First-principles data

r2SCAN meta-GGA gives Hf₂Mo₃Cr (R-3m) an avg. Bader charge (Hf) of 1.35 e, an avg. Bader charge (Mo) of -0.85 e and an avg. Bader charge (Cr) of -0.14 e. r2SCAN meta-GGA predicts that Ti4Pt2Ga5 (P2/m) has a plasma frequency of 2.13 eV, an rms band velocity at the Fermi level of 2.87 ×10⁵ m/s, a ρ·λ of 35.1 ×10⁻¹⁶ Ω m², a lowest plasma frequency ωp of 1.81 eV, a max. plasma freq. of 2.31 eV and a product of resistivity and electron mean free path along the most favourable axis of 30.7 ×10⁻¹⁶ Ω m². r2SCAN meta-GGA gives Mg₁₂IrIn₆ (R-3) a lightness (L*) of 90, an a* value of 0.00, a yellowness (b*) of 0.00 and a C*ab of 0.00. r2SCAN with spin–orbit coupling gives C₇H₁₄O₆P₂ (C2/c) a VB spin splitting of 0.00 meV, a linear-in-k valence-band spin-splitting parameter of 0.00 eV Å, a spin splitting of the conduction band of 0.00 meV and a spin-splitting coefficient αCB of 0.00 eV Å.